Crystal & System & Method & Remark & Distance from the attacked Sn to the leaving O [Å] & Distance from the attacked Sn to the molecule's O [Å] & Distance from the molecule's O to the transferred H [Å] & Distance from the leaving O to the transferred H [Å] \\
\hline
amorphous-phase SnO₂ & reaction Sn-O + H2O → Sn-OH + H-O of one molecule with one Sn-O bond, with the unreacted molecule adjacent to a single typical 2.22 Å bond, target Sn 7-fold coordinated by O, leaving O 3-fold by Sn at 113° and 139° to the bond & r2SCAN+rVV10 & a learned potential made the glass; other bonds change too & 2.60 & 2.12 & 1.00 & 3.44 \\